Computed values

## polar orthorhombic ZrO<sub>2</sub> (space group Pca2_1) with 6.25% of the cations replaced by Sr and 12.5% by Nb, stress-free cell, one SQS of composition Zr<sub>26</sub>Nb<sub>4</sub>Sr<sub>2</sub>O<sub>64</sub>, uniform +P to -P reversal, polar ↔ spacer layers
LDA results
remark: not checked against measurements
energy barrier to polarisation reversal, ΔE<sub>b</sub>: 30.5 meV per formula unit
relative energy of the reversed state (initial state = 0, dopants not redistributed): 5.3 meV per formula unit
spontaneous polarization P<sub>s</sub> (half the switched charge along c): 52.2 μC cm⁻²